Calculated properties

Task: estimate the PBEsol on r2SCAN geometries result for vacancy-mediated migration of W in TaN (space group P-6m2, No. 187) (on Ta's site, paired with a vacancy of Ta, rich limits set by the pure elements or spontaneous vacancies, ignoring other compounds) (remark: the same calculation in r2SCAN missed its lab check; diffusion in real samples may be far faster).
Answer: activation energy of diffusion with equilibrium vacancies (Ta-rich) 7.34 eV and activation energy of diffusion with equilibrium vacancies (N-rich) 4.67 eV

Task: estimate the rev-vdW-DF2 result for Mo in place of one Ir atom 0.6 Å below the Si-terminated IrSi(011) surface (axes b < a < c) (remark: this method missed its lab check on pure metals).
Answer: substitution energy (Mo taken from solid Mo, Ir returned to solid Ir) 1.58 eV and segregation energy (from the like site 3.5 Å deep, negative if this site is favored) 0.29 eV